First-principles data

Crystal  System  Theory  Remark  net charge on Hf from ground-state IAO population analysis [e]
monoclinic HfO2(001) on amorphous SiO2  Hf atom (bonded to 5 O at 1.92 to 2.18 Å; 3.6 Å from the defect's centre; 1.2 Å into the monoclinic HfO2 from the interface) at an O vacancy (charge +2; 3.4 Å into the monoclinic HfO2 from the interface) in a stack  HSE06  one small model of the interface; atoms move off their sites; the defect has rebonded away from its first site  1.60
HfO2/SiO2/Si(110)  Hf atom (bonded to 5 O at 1.92 to 2.15 Å; 2.1 Å from the defect's centre; 0.3 Å into the amorphous SiO2 from the SiO2/HfO2 interface nearest the channel's upper face) at an O vacancy (charge +1; spin moment 1 μB; 1.5 Å into the amorphous HfO2 from the SiO2/HfO2 interface nearest the channel's upper face) in a stack  HSE06  one small model of the interface  1.58
(100)-oriented orthorhombic Hf0.5Zr0.5O2 on amorphous SiO2  Hf atom (bonded to 6 O at 1.92 to 2.62 Å; 2.4 Å from the defect's centre; 1.3 Å into the orthorhombic Hf0.5Zr0.5O2 from the interface) at an O vacancy (charge -2; 3.0 Å into the orthorhombic Hf0.5Zr0.5O2 from the interface) in a stack  HSE06  one small model of the interface; the alloy is an ordered stand-in  1.35
HfO2 layer on the (0001) surface of GaN  Hf atom (bonded to 7 O at 1.96 to 2.69 Å; 2.3 Å from the defect's centre; 2.0 Å into the amorphous HfO2 from the interface at the Ga face (0001) of GaN) at an O vacancy (charge +2; 2.5 Å into the amorphous HfO2 from the interface at the Ga face (0001) of GaN) in a stack  HSE06  one small model of the interface  1.59